Calculated properties

Sc3AlO (space group Pm-3m)
functional: DFT (r2SCAN)
crystallographic density D_x: 3.54 g/cm³
formation energy with respect to competing phases: -39 meV/atom
cohesion energy: 5.27 eV/atom
DOS(E_F): 0.64 per eV per atom

Sc7P3 (space group P63mc)
functional: DFT (r2SCAN)
crystallographic density D_x: 3.42 g/cm³
formation energy with respect to competing phases: 9 meV/atom
cohesion energy: 4.89 eV/atom
DOS(E_F): 0.56 per eV per atom

orthorhombic YLaO3
functional: DFT (r2SCAN)
crystallographic density D_x: 6.00 g/cm³
formation energy with respect to competing phases: 16 meV/atom
cohesion energy: 7.08 eV/atom

tetragonal NiMg7O8 (space group P4/mmm, #123)
functional: r2SCAN+U
crystallographic density D_x: 3.99 g/cm³
formation energy with respect to competing phases: 1 meV/atom

monoclinic MoZnSrF7 (space group P21/c, #14)
functional: DFT (r2SCAN)
crystallographic density D_x: 4.83 g/cm³
formation energy with respect to competing phases: 29 meV/atom
cohesion energy: 4.56 eV/atom

Zr3In (space group P4/mmm)
functional: r2SCAN+rVV10
crystallographic density D_x: 7.09 g/cm³
formation energy with respect to competing phases: 108 meV/atom
cohesion energy: 5.35 eV/atom
DOS(E_F): 0.91 per eV per atom

rhombohedral Co8FeZr3 (space group R3m, #160)
functional: DFT (r2SCAN)
crystallographic density D_x: 8.29 g/cm³
formation energy with respect to competing phases: 54 meV/atom
cohesion energy: 5.12 eV/atom
DOS(E_F): 0.67 per eV per atom

monoclinic Ge2Te3 (space group C2, #5)
functional: DFT (r2SCAN)
crystallographic density D_x: 4.87 g/cm³
formation energy with respect to competing phases: 4 meV/atom
cohesion energy: 2.97 eV/atom

tetragonal MgAg2SiTe4 (space group I-4, #82)
functional: DFT (r2SCAN)
crystallographic density D_x: 5.17 g/cm³
formation energy with respect to competing phases: 6 meV/atom
cohesion energy: 2.99 eV/atom

orthorhombic AlMgRbF6 (space group Imma, #74)
functional: r2SCAN+rVV10
crystallographic density D_x: 3.41 g/cm³
formation energy with respect to competing phases: -12 meV/atom
cohesion energy: 5.07 eV/atom

tetragonal PbTl (space group P4/mmm, #123)
functional: DFT (r2SCAN)
crystallographic density D_x: 11.18 g/cm³
formation energy with respect to competing phases: 22 meV/atom
cohesion energy: 2.45 eV/atom
DOS(E_F): 0.52 per eV per atom

monoclinic Pt3RhSb8 (space group P2/m, #10)
functional: r2SCAN+rVV10
crystallographic density D_x: 9.92 g/cm³
formation energy with respect to competing phases: 10 meV/atom
cohesion energy: 4.39 eV/atom
DOS(E_F): 0.20 per eV per atom

tetragonal MoSrO4
functional: r2SCAN+rVV10
crystallographic density D_x: 4.76 g/cm³
formation energy with respect to competing phases: -245 meV/atom
cohesion energy: 6.01 eV/atom
experiment: density 4.662 g/cm³ (298 K)

Tb2Mg3Co2 (space group Cmmm)
functional: DFT (r2SCAN)
crystallographic density D_x: 5.44 g/cm³
formation energy with respect to competing phases: 26 meV/atom
DOS(E_F): 0.44 per eV per atom

tetragonal WTi4C5 (space group I4/m, #87)
functional: DFT (r2SCAN)
crystallographic density D_x: 7.16 g/cm³
formation energy with respect to competing phases: 4 meV/atom
cohesion energy: 7.31 eV/atom
DOS(E_F): 0.26 per eV per atom

Sc2SnO2 (space group I4/mmm)
functional: r2SCAN+rVV10
crystallographic density D_x: 4.73 g/cm³
formation energy with respect to competing phases: 87 meV/atom
cohesion energy: 6.24 eV/atom
DOS(E_F): 0.17 per eV per atom

tetragonal Co2LaGe2 (space group I4/mmm, #139)
functional: DFT (r2SCAN)
crystallographic density D_x: 7.70 g/cm³
formation energy with respect to competing phases: -12 meV/atom
cohesion energy: 4.77 eV/atom
DOS(E_F): 0.64 per eV per atom

cubic CdPtHo4 (space group F-43m, #216)
functional: DFT (r2SCAN)
crystallographic density D_x: 10.36 g/cm³
formation energy with respect to competing phases: -32 meV/atom
DOS(E_F): 0.76 per eV per atom

cubic In3Ho (space group Pm-3m, #221)
functional: DFT (r2SCAN)
crystallographic density D_x: 8.75 g/cm³
formation energy with respect to competing phases: -80 meV/atom
DOS(E_F): 0.47 per eV per atom

tetragonal InLa2Sb4 (space group P-4m2, #115)
functional: r2SCAN+rVV10
crystallographic density D_x: 6.80 g/cm³
formation energy with respect to competing phases: 18 meV/atom
cohesion energy: 4.10 eV/atom
DOS(E_F): 0.25 per eV per atom

monoclinic Bi2SbSe4 (space group C2/m, #12)
functional: r2SCAN+rVV10
crystallographic density D_x: 6.75 g/cm³
formation energy with respect to competing phases: 129 meV/atom
cohesion energy: 2.92 eV/atom
DOS(E_F): 0.28 per eV per atom

cubic Nb3GaN4 (space group Pm-3m, #221)
functional: DFT (r2SCAN)
crystallographic density D_x: 7.82 g/cm³
formation energy with respect to competing phases: 445 meV/atom
cohesion energy: 5.88 eV/atom
DOS(E_F): 0.51 per eV per atom

tetragonal NdPrSb (space group I4/mmm, #139)
functional: DFT (r2SCAN)
crystallographic density D_x: 7.16 g/cm³
formation energy with respect to competing phases: -5 meV/atom
DOS(E_F): 0.85 per eV per atom

tetragonal Hf5Si4 (space group P41212, #92)
functional: DFT (r2SCAN)
crystallographic density D_x: 10.50 g/cm³
formation energy with respect to competing phases: 6 meV/atom
cohesion energy: 6.45 eV/atom
DOS(E_F): 0.51 per eV per atom